Computed values

bimolecular gas-phase abstraction step SiH3 + MoCl5 → SiH3Cl + MoCl4; ωB97X-D3(BJ); Hirshfeld charge q(Mo) in the first product 0.61 e; length of the newly formed Si–Cl bond in the second product 2.05 Å; MBO(Si–Cl) for the new bond in the second product 1.13; Hirshfeld charge on Si in the second product 0.34 e
gas-phase reaction MoH2Cp2 + Si(OSiH3)3 → MoHCp2 + SiH(OSiH3)3, second reactant: a molecular model of an E′ centre, which is a threefold Si with an unpaired electron; surface modeled: silica; ωB97X-D3(BJ); Hirshfeld charge q(Mo) in the first product 0.36 e; length of the newly formed Si–H bond in the second product 1.47 Å; MBO(Si–H) for the new bond in the second product 0.97; Hirshfeld net atomic charge on the silicon atom at the site of reaction in the second product 0.56 e
bimolecular gas-phase abstraction step SiH3 + MoOCl4 → SiH3Cl + MoOCl3; ωB97X-D3(BJ); Hirshfeld charge q(Mo) in the first product 0.76 e; length of the newly formed Si–Cl bond in the second product 2.05 Å; MBO(Si–Cl) for the new bond in the second product 1.13; Hirshfeld charge on Si in the second product 0.34 e
bimolecular gas-phase abstraction step CH3 + MoO2Br2 → CH3Br + MoO2Br; ωB97X-D3(BJ); Hirshfeld charge q(Mo) in the first product 0.83 e; length of the newly formed C–Br bond in the second product 1.93 Å; MBO(C–Br) for the new bond in the second product 1.00; Hirshfeld charge on C in the second product -0.10 e